First-principles data

r2SCAN+rVV10 predicts that one CO2 molecule in amorphous silicon nitride with 20 at.% incorporated H (SiN:H, simulated as Si44N62H26) (guest stationary in the most stable position of one cell, its centre 2.61 Å from the nearest atom of the empty glass, nearest guest–host pair O–H at 2.14 Å) (remark: the glass is a bond-switching model; for the intact gas, which may also react with the glass) has a harmonic vibrational frequency of the guest's highest mode with the glass atoms frozen of 2410 cm^-1, a 2nd highest harmonic frequency of the guest (host atoms fixed) of 1360 cm^-1, a 3rd highest harmonic frequency of the guest (host atoms fixed) of 620 cm^-1, a harmonic wavenumber ν̃ of the 4th highest guest mode in a rigid glass matrix of 620 cm^-1, a harmonic wavenumber ν̃ of the 5th highest guest mode in a rigid glass matrix of 110 cm^-1 and a harmonic wavenumber ν̃ of the 6th highest guest mode in a rigid glass matrix of 80 cm^-1. r2SCAN+rVV10 predicts that one Cl2 molecule in Si4O5N2 glass (transition-state structure in a ring of 8 Si, 2 N and 6 O atoms at the bottleneck of a single cell, with a closest contact of 2.64 Å (Cl–O), centered 1.82 Å from the nearest atom in the unperturbed amorphous network) (remark: a learned potential made the glass; for the intact gas, which may also react with the glass) has a harmonic vibrational frequency of the guest's highest mode with the glass atoms frozen of 550 cm^-1, a 2nd highest harmonic frequency of the guest (host atoms fixed) of 240 cm^-1, a 3rd highest harmonic frequency of the guest (host atoms fixed) of 200 cm^-1, a harmonic wavenumber ν̃ of the 4th highest guest mode in a rigid glass matrix of 180 cm^-1 and a harmonic wavenumber ν̃ of the 5th highest guest mode in a rigid glass matrix of 100 cm^-1. r2SCAN+rVV10 gives one CH4 molecule in amorphous SiCN:H with a hydrogen content of 21 at.% (simulation cell Si46N32C26H28) (transition state at the bottleneck of one cell, ring of 8 Si, 4 C and 4 N atoms, centered 1.51 Å from the nearest atom of the unperturbed glass, shortest contact H–H 1.81 Å) (remark: the glass is a bond-switching model; for the intact gas, which may also react with the glass) a harmonic vibrational frequency of the guest's highest mode with the glass atoms frozen of 3260 cm^-1, a 2nd highest harmonic frequency of the guest (host atoms fixed) of 3250 cm^-1, a 3rd highest harmonic frequency of the guest (host atoms fixed) of 3150 cm^-1, a harmonic wavenumber ν̃ of the 4th highest guest mode in a rigid glass matrix of 3000 cm^-1, a harmonic wavenumber ν̃ of the 5th highest guest mode in a rigid glass matrix of 1570 cm^-1 and a harmonic wavenumber ν̃ of the 6th highest guest mode in a rigid glass matrix of 1550 cm^-1. r2SCAN+rVV10 gives one CO2 molecule in hydrogenated a-SiC containing 42 atom % H (Si40C44H60 supercell) (guest at the saddle point, in the migration bottleneck of one glass model, centred 1.48 Å from the nearest atom before gas insertion, tightest contact C to H 2.00 Å) (remark: the glass is a bond-switching model; for the intact gas, which may also react with the glass) a harmonic vibrational frequency of the guest's highest mode with the glass atoms frozen of 2400 cm^-1, a 2nd highest harmonic frequency of the guest (host atoms fixed) of 1340 cm^-1, a 3rd highest harmonic frequency of the guest (host atoms fixed) of 610 cm^-1, a harmonic wavenumber ν̃ of the 4th highest guest mode in a rigid glass matrix of 520 cm^-1, a harmonic wavenumber ν̃ of the 5th highest guest mode in a rigid glass matrix of 270 cm^-1 and a harmonic wavenumber ν̃ of the 6th highest guest mode in a rigid glass matrix of 220 cm^-1. r2SCAN+rVV10 predicts that one triplet O2 molecule in densified SiO2 glass (at one cell's bottleneck, in a ring of 10 Si and 10 O atoms, centred 1.96 Å from the nearest atom of the undisturbed glass, closest contact O to O 2.38 Å, at the transition state) (remark: the glass is a bond-switching model; the search can miss sites where the gas takes an electron or reacts) has a harmonic vibrational frequency of the guest's highest mode with the glass atoms frozen of 1620 cm^-1, a 2nd highest harmonic frequency of the guest (host atoms fixed) of 310 cm^-1, a 3rd highest harmonic frequency of the guest (host atoms fixed) of 240 cm^-1, a harmonic wavenumber ν̃ of the 4th highest guest mode in a rigid glass matrix of 180 cm^-1 and a harmonic wavenumber ν̃ of the 5th highest guest mode in a rigid glass matrix of 140 cm^-1. r2SCAN+rVV10 predicts that one H2 molecule in threefold-coordinated (sp²) amorphous BN (guest stationary in the most stable position of one cell, its centre 2.85 Å from the nearest atom of the empty glass, nearest guest–host pair H–B at 2.69 Å) (remark: the glass is a bond-switching model; for the intact gas, which may also react with the glass) has a harmonic vibrational frequency of the guest's highest mode with the glass atoms frozen of 4310 cm^-1, a 2nd highest harmonic frequency of the guest (host atoms fixed) of 330 cm^-1, a 3rd highest harmonic frequency of the guest (host atoms fixed) of 330 cm^-1, a harmonic wavenumber ν̃ of the 4th highest guest mode in a rigid glass matrix of 280 cm^-1, a harmonic wavenumber ν̃ of the 5th highest guest mode in a rigid glass matrix of 220 cm^-1 and a harmonic wavenumber ν̃ of the 6th highest guest mode in a rigid glass matrix of 160 cm^-1. r2SCAN+rVV10 predicts that one CO molecule in amorphous SiOCN with 11% H (modelled as Si40O40N18C10H14) (at one cell's bottleneck, in a ring of 9 Si, 2 C, 4 N and 3 O atoms, centred 1.94 Å from the nearest atom of the undisturbed glass, closest contact C to H 2.32 Å, at the transition state) (remark: the glass is a bond-switching model; for the intact gas, which may also react with the glass) has a harmonic vibrational frequency of the guest's highest mode with the glass atoms frozen of 2110 cm^-1, a 2nd highest harmonic frequency of the guest (host atoms fixed) of 310 cm^-1, a 3rd highest harmonic frequency of the guest (host atoms fixed) of 280 cm^-1, a harmonic wavenumber ν̃ of the 4th highest guest mode in a rigid glass matrix of 190 cm^-1 and a harmonic wavenumber ν̃ of the 5th highest guest mode in a rigid glass matrix of 140 cm^-1. r2SCAN+rVV10 gives one He atom in HfSiO4 glass (transition-state structure in a ring of 3 Hf, 4 Si and 7 O atoms at the bottleneck of a single cell, with a closest contact of 2.16 Å (He–O), centered 1.92 Å from the nearest atom in the unperturbed amorphous network) (remark: a learned potential made the glass) a harmonic vibrational frequency of the guest's highest mode with the glass atoms frozen of 660 cm^-1 and a 2nd highest harmonic frequency of the guest (host atoms fixed) of 420 cm^-1. r2SCAN+rVV10 gives one Ar atom in Si2N2O glass (transition-state structure in a ring of 5 Si, 4 N and 1 O atoms at the bottleneck of a single cell, with a closest contact of 2.37 Å (Ar–O), centered 1.82 Å from the nearest atom in the unperturbed amorphous network) (remark: a learned potential made the glass) a harmonic vibrational frequency of the guest's highest mode with the glass atoms frozen of 400 cm^-1 and a 2nd highest harmonic frequency of the guest (host atoms fixed) of 290 cm^-1. r2SCAN+rVV10 gives one HCl molecule in organosilicate glass (SiCOH) with CH3/Si = 1/3 (Si30C10O55H30 model) (saddle point at a single cell's diffusion bottleneck, in an Si13O13 ring, centered 1.07 Å from the closest atom of the guest-free glass, closest contact d(H–O) = 1.76 Å) (remark: the glass is a bond-switching model; one of the path's saddles is unconfirmed, so the barrier may be too low; the top is approximate, as no saddle converged) a harmonic vibrational frequency of the guest's highest mode with the glass atoms frozen of 2580 cm^-1, a 2nd highest harmonic frequency of the guest (host atoms fixed) of 600 cm^-1, a 3rd highest harmonic frequency of the guest (host atoms fixed) of 440 cm^-1, a harmonic wavenumber ν̃ of the 4th highest guest mode in a rigid glass matrix of 170 cm^-1 and a harmonic wavenumber ν̃ of the 5th highest guest mode in a rigid glass matrix of 70 cm^-1. r2SCAN+rVV10 gives one H2O molecule in OSG (SiCOH) with a Si-CH2-Si to Si-O-Si ratio of 1:3 (Si32C16O48H32 cell) (transition state at the bottleneck of one cell, ring of 9 Si, 3 C and 6 O atoms, centered 0.74 Å from the nearest atom of the unperturbed glass, shortest contact H–H 1.85 Å) (remark: the glass is a bond-switching model) a harmonic wavenumber ν̃ of the 7th highest guest mode in a rigid glass matrix of 190 cm^-1 and a harmonic wavenumber ν̃ of the 8th highest guest mode in a rigid glass matrix of 150 cm^-1. r2SCAN+rVV10 predicts that one Kr atom in porous methylated silica glass (SiCOH) containing two CH3 groups per three Si (modeled by Si27C18O45H54) (guest stationary in the most stable position of one cell, its centre 3.15 Å from the nearest atom of the empty glass, nearest guest–host pair Kr–H at 3.21 Å) (remark: the glass is a bond-switching model) has a harmonic vibrational frequency of the guest's highest mode with the glass atoms frozen of 40 cm^-1 and a 2nd highest harmonic frequency of the guest (host atoms fixed) of 40 cm^-1. r2SCAN+rVV10 gives one HF molecule in a-SiO2 with OH:Si = 1:6 (Si36O75H6 cell) (guest stationary in the most stable position of one cell, its centre 2.06 Å from the nearest atom of the empty glass, nearest guest–host pair H–O at 1.59 Å) (remark: the glass is a bond-switching model) a harmonic vibrational frequency of the guest's highest mode with the glass atoms frozen of 3190 cm^-1, a 2nd highest harmonic frequency of the guest (host atoms fixed) of 920 cm^-1, a 3rd highest harmonic frequency of the guest (host atoms fixed) of 790 cm^-1, a harmonic wavenumber ν̃ of the 4th highest guest mode in a rigid glass matrix of 230 cm^-1, a harmonic wavenumber ν̃ of the 5th highest guest mode in a rigid glass matrix of 170 cm^-1 and a harmonic wavenumber ν̃ of the 6th highest guest mode in a rigid glass matrix of 130 cm^-1. r2SCAN+rVV10 predicts that one NH3 molecule in amorphous SiBCN with 8% H (modelled as Si28B24N54C8H10) (at one cell's lowest site, centred 2.24 Å from the nearest atom of the undisturbed glass, closest contact N to Si 2.05 Å, at rest) (remark: the glass is a bond-switching model; for the intact gas, which may also react with the glass) has a harmonic vibrational frequency of the guest's highest mode with the glass atoms frozen of 3460 cm^-1, a 2nd highest harmonic frequency of the guest (host atoms fixed) of 3430 cm^-1, a 3rd highest harmonic frequency of the guest (host atoms fixed) of 3340 cm^-1, a harmonic wavenumber ν̃ of the 4th highest guest mode in a rigid glass matrix of 1650 cm^-1, a harmonic wavenumber ν̃ of the 5th highest guest mode in a rigid glass matrix of 1620 cm^-1 and a harmonic wavenumber ν̃ of the 6th highest guest mode in a rigid glass matrix of 1320 cm^-1. r2SCAN+rVV10 gives one Ar atom in Al3O3N glass (guest stationary in the most stable position of one cell, its centre 2.14 Å from the nearest atom of the empty glass, nearest guest–host pair Ar–Al at 2.49 Å) (remark: a learned potential made the glass; bonds of the glass change) a harmonic vibrational frequency of the guest's highest mode with the glass atoms frozen of 310 cm^-1, a 2nd highest harmonic frequency of the guest (host atoms fixed) of 230 cm^-1 and a 3rd highest harmonic frequency of the guest (host atoms fixed) of 100 cm^-1. r2SCAN+rVV10 predicts that one He atom in ZrSiO4 glass (transition-state structure in a ring of 3 Zr, 2 Si and 5 O atoms at the bottleneck of a single cell, with a closest contact of 2.15 Å (He–O), centered 1.99 Å from the nearest atom in the unperturbed amorphous network) (remark: a learned potential made the glass) has a harmonic vibrational frequency of the guest's highest mode with the glass atoms frozen of 640 cm^-1 and a 2nd highest harmonic frequency of the guest (host atoms fixed) of 360 cm^-1. r2SCAN+rVV10 gives one H2O molecule in amorphous ZrO2 (at one cell's lowest site, centred 2.34 Å from the nearest atom of the undisturbed glass, closest contact H to O 1.57 Å, at rest) (remark: a learned potential made the glass; for the intact gas, which may also react with the glass) a harmonic wavenumber ν̃ of the 7th highest guest mode in a rigid glass matrix of 430 cm^-1, a harmonic wavenumber ν̃ of the 8th highest guest mode in a rigid glass matrix of 290 cm^-1 and a harmonic wavenumber ν̃ of the 9th highest guest mode in a rigid glass matrix of 220 cm^-1. r2SCAN+rVV10 gives one Ar atom in Si3N4 glass (TS for passage through one cell's bottleneck, a ring of 6 Si and 6 N, centre 1.08 Å from the closest atom of the undisturbed matrix, closest approach of Ar to Si 2.13 Å) (remark: a learned potential made the glass; bonds of the glass change) a harmonic vibrational frequency of the guest's highest mode with the glass atoms frozen of 420 cm^-1 and a 2nd highest harmonic frequency of the guest (host atoms fixed) of 250 cm^-1. r2SCAN+rVV10 predicts that one CO molecule in borophosphosilicate glass with three B and two P to 14 Si (modelled as Si28B6P4O75) (at one cell's bottleneck, in a ring of 5 Si, 1 B, 1 P and 7 O atoms, centred 2.26 Å from the nearest atom of the undisturbed glass, closest contact C to B 2.58 Å, at the transition state) (remark: the glass is a bond-switching model) has a harmonic vibrational frequency of the guest's highest mode with the glass atoms frozen of 2160 cm^-1, a 2nd highest harmonic frequency of the guest (host atoms fixed) of 270 cm^-1, a 3rd highest harmonic frequency of the guest (host atoms fixed) of 240 cm^-1, a harmonic wavenumber ν̃ of the 4th highest guest mode in a rigid glass matrix of 170 cm^-1 and a harmonic wavenumber ν̃ of the 5th highest guest mode in a rigid glass matrix of 140 cm^-1. r2SCAN+rVV10 gives one triplet O2 molecule in hydrogenated amorphous silicon carbonitride (SiCN:H) with 39% H (modelled as Si36N22C28H54) (at one cell's bottleneck, centred 1.9 Å from the nearest atom of the undisturbed glass, closest contact O to H 2.30 Å, at the transition state) (remark: the glass is a bond-switching model; the search can miss sites where the gas takes an electron or reacts) a harmonic vibrational frequency of the guest's highest mode with the glass atoms frozen of 1620 cm^-1, a 2nd highest harmonic frequency of the guest (host atoms fixed) of 160 cm^-1, a 3rd highest harmonic frequency of the guest (host atoms fixed) of 140 cm^-1, a harmonic wavenumber ν̃ of the 4th highest guest mode in a rigid glass matrix of 80 cm^-1 and a harmonic wavenumber ν̃ of the 5th highest guest mode in a rigid glass matrix of 70 cm^-1. r2SCAN+rVV10 predicts that one Ar atom in Al2O3 glass (guest stationary in the most stable position of one cell, its centre 2.48 Å from the nearest atom of the empty glass, nearest guest–host pair Ar–O at 2.66 Å) (remark: a learned potential made the glass; bonds of the glass change; counted from a lower form of the glass) has a harmonic vibrational frequency of the guest's highest mode with the glass atoms frozen of 230 cm^-1, a 2nd highest harmonic frequency of the guest (host atoms fixed) of 220 cm^-1 and a 3rd highest harmonic frequency of the guest (host atoms fixed) of 170 cm^-1. r2SCAN+rVV10 predicts that one He atom in fluorosilicate glass (SiOF) with 7 atomic percent fluorine (model composition Si36F8O68) (guest stationary in the most stable position of one cell, its centre 3.16 Å from the nearest atom of the empty glass, nearest guest–host pair He–O at 3.16 Å) (remark: the glass is a bond-switching model) has a harmonic vibrational frequency of the guest's highest mode with the glass atoms frozen of 90 cm^-1. r2SCAN+rVV10 gives one He atom in TiO2 glass (guest at the saddle point, in the migration bottleneck of one glass model, centred 1.77 Å from the nearest atom before gas insertion, tightest contact He to O 2.03 Å) (remark: a learned potential made the glass; what the saddle joins is unconfirmed; the barrier is only a lower bound for its path) a harmonic vibrational frequency of the guest's highest mode with the glass atoms frozen of 750 cm^-1 and a 2nd highest harmonic frequency of the guest (host atoms fixed) of 450 cm^-1. r2SCAN+rVV10 predicts that one H2O molecule in amorphous SiOₓ with x = 1.5 (modelled as Si44O66) (at one cell's lowest site, centred 2.61 Å from the nearest atom of the undisturbed glass, closest contact H to O 1.98 Å, at rest) (remark: the glass is a bond-switching model) has a harmonic wavenumber ν̃ of the 7th highest guest mode in a rigid glass matrix of 210 cm^-1, a harmonic wavenumber ν̃ of the 8th highest guest mode in a rigid glass matrix of 120 cm^-1 and a harmonic wavenumber ν̃ of the 9th highest guest mode in a rigid glass matrix of 110 cm^-1.